We ran ωB97X-D3(BJ) on gaseous HfCp2F2⁺ (doublet, cation of: bis(cyclopentadienyl)difluorohafnium) and found that its F–Hf–F angle is 101 deg.